Computed values

Si: the Si(001) surface with 1 As, 2 B and 2 H added, structure 3eef50 by r²SCAN => relative energy (starting structure = 0) -4.36 eV
HfO2: monoclinic HfO2 with 3 H added, in charge state +1, structure 283c1d by PBEsol => relative energy (starting structure = 0) -1.20 eV